Calculated properties

Task: estimate the r2SCAN+U result for MgO(100) surface.
Answer: E_surf 1.09 J m⁻²
Experimentally, the (100) surface of MgO (Fm-3m) has a surface energy of 1.2 J/m² (NaCl structure, (100) face, cleavage).

Q: What does r2SCAN+rVV10 give for Sb2Te3(0001) surface [P-3m1, No. 164]?
A: The E_surf is 0.15 J m⁻².

Task: estimate the DFT-r2SCAN result for BiPdBa(101) surface [Pnma, No. 62].
Answer: E_surf 0.38 J m⁻²

Q: What does DFT-r2SCAN give for Pt2B(20-21) surface [P6_3/mmc, No. 194]?
A: The E_surf is 1.26 J m⁻².